First-principles data

Pt6AgIn in P4/mmm, Ni substituting for Ag, 1 in 4
functional: HSE06
mean density of states in a window of roughly ±0.4 eV centred on EF: 0.675 states/eV per atom

(112̄0)-oriented B8 aluminum phosphide surface, 7.2 Å thick film
functional: OFR2
workfunction: 5.65 eV

magnesium aluminum selenide (MgAl₂Se₄) in #166, two-dimensional crystal, 1 monolayer
functional: rVV10
CBM effective mass: 0.17 m_0

ordered CdIn₁.₅Al₀.₅O₄ in #166, indium-site germanium, 1/6 substitution
functional: vdW-DF2
remark: doubtful: it includes the strain energy of another functional's geometry
substitution energy E_sub: 0.74 eV

LaRuIrAsP in #20
functional: MACE-MPA-0 (machine-learned potential)
remark: doubtful: it relaxed to a cell whose proportions differ from the given one's by over 8%
modulus of rigidity (Hill average): 40.03 GPa
VRH-averaged elastic modulus E: 105.1 GPa
highest zone-center phonon frequency of the computed cell: 330.4 1/cm
energy relative to the composition-weighted average of LaRuIrAs₂ and LaRuIrP₂ in their I4̄m2 forms: -22.44 meV atom⁻¹
ν_VRH: 0.313
polycrystalline longitudinal sound velocity: 3.863 km s⁻¹

(112̄0)-oriented intermetallic IrCo₃Ni₂ surface in #156, 3.8 Å thick film
functional: PBEsol+SOC
workfunction: 4.71 eV

Au5Ag in Amm2, neutral B interstitial, 36-atom cell, Ag-rich
functional: PET-OMat-S (machine-learned potential)
formation energy: 1.30 eV

scandium aluminum oxide (Sc₃AlO₆) in #12, neutral aluminum-on-scandium antisite (6-fold site), 40-atom simulation cell
functional: HISS
calculated maximum gap around the Fermi energy: 5.862 eV
calculated ε(lowest unoccupied) − ε(highest occupied): 5.862 eV

calcium indium bromide (CaInBr₃) in #63, (010)-oriented surface, 13.8 Å thick film
functional: HSE06
EA: 2.62 eV

zirconium titanium vanadium germanide (Zr₃TiVGe₃) in #162, germanium-site antimony, 1/12 substitution
functional: r2SCAN+SOC
remark: doubtful: it includes the strain energy of another functional's geometry
substitution energy E_sub: 0.60 eV

intermetallic Ti₃In in #123
functional: r2SCAN
atomic volume: 18.1 Å³ per atom

YZn2Ga, (10-10) film, about 7 Å thick (on the ordered crystal's own axes)
functional: HSE06
calculated electronic band gap: 0.00 eV

Ti3PtO in I4/mcm, Zr substituting for Ti (15-fold site), 4.17% Zr
functional: PBEsol
mean density of states in a window of roughly ±0.4 eV centred on EF: 0.953 states/eV per atom

(100)-oriented intermetallic Hf₅In₂ surface in #12, 6.3 Å thick film
functional: HSE12s
workfunction: 3.44 eV

strontium tantalum aluminum oxide (Sr₃TaAl₂O₉) in #164, aluminum-site silicon, 1/6 substitution
functional: PBEsol
substitution energy E_sub: -1.24 eV

TaSn₃Te₆Se₂ in #6
functional: r2SCAN+rVV10
formation energy from the elements: -0.27 eV per atom

intermetallic ScNiAl in #189
functional: r2SCAN
length of lattice vector a: 6.815 Å
lattice parameter c: 3.519 Å
density ρ: 4.599 g/cc
average nearest-neighbor distance: 2.566 Å
shortest nearest-neighbor distance: 2.437 Å

barium iron bismuth oxide (Ba₂FeBiO₆) in #225, (110)-oriented surface, 11.7 Å thick film
functional: HSE06
remark: not the ground state; doubtful: it includes the strain energy of another functional's geometry
E_surf: 0.69 J/m^2

titanium manganese oxide (TiMnO₄) in #119
functional: PBEsol+SOC
maximum spin magnetic moment on a single atom: 2.702 μB
maximum magnitude of the site-projected orbital moment: 0.024 μB

barium lanthanum gold telluride (BaLaAuTe₃) in #63, neutral lanthanum-on-gold antisite, 36-atom simulation cell
functional: r2SCAN
remark: doubtful: the moment doesn't fit the electron count, so bands are partly filled on this k-mesh
total magnetic moment per cell: 1.5 μB
maximum spin magnetic moment on a single atom: 0.384 μB

VMo4GeSi2 in I4/mcm, (101) surface, 6.5 Å film
functional: HSEsol
mean density of states in a window of roughly ±0.2 eV centred on EF: 0.463 states/eV per atom

zirconium tin sulfide (ZrSn₄S₁₀), sulfur-site chlorine (site 2 of 5) in a sheet, 1/20 substitution
functional: HSE06
remark: doubtful
workfunction: 5.28 eV

zirconium sulfide (Zr₅S₈) in #166, sulfur-site tellurium (4-fold site), 1/32 substitution
functional: HISS
remark: doubtful: the cell isn't fully relaxed
mean density of states in a window of roughly ±0.4 eV centred on EF: 0.202 states/eV per atom

KGeTe₃ in #2, potassium-site strontium, 1/6 substitution
functional: PBEsol
substitution energy E_sub: -0.96 eV